Computed values

Formula, Space group, Case, Functional, "Distance from the Cr atom to its nearest neighbour, P (charge 0) [Å]", Displacement of the Cr atom from the lattice site (charge 0) [Å], "Distance from the Cr atom to its nearest neighbour, P (charge -1) [Å]", Displacement of the Cr atom from the lattice site (charge -1) [Å], "Distance from the Cr atom to its nearest neighbour, P (charge -2) [Å]", Displacement of the Cr atom from the lattice site (charge -2) [Å]
Al3GaP4, "P-43m, No. 215", "Cr-on-Ga substitution (Cr_Ga), ordered alloy", HSE06, 2.38, 0.10, 2.43, 0.00, 2.44, 0.00